Task: estimate the r2SCAN (on a learned potential's structures, which DFT didn't relax again where its forces were small, with any size correction from that potential's own relaxations) result for 4H-barium manganite (ion: H, by: interstitial, directions: 3).
Answer: 3D migration barrier of interstitial H 0.67 eV